Calculated properties

Ge(110) with H termination away from the reaction site, reaction SiH2CH3* + H* → SiH2* + CH4(g) (elimination from an adsorbed fragment; the group's CH3 leaves with the other site's H) at two bonded surface atoms (Ge-SiH2CH3 and Ge-H), 1.36 nm² surface cell by r2SCAN+rVV10 (remark: not checked against measurements; other bonds change too) -> backward barrier from the adsorbed products 1.23 eV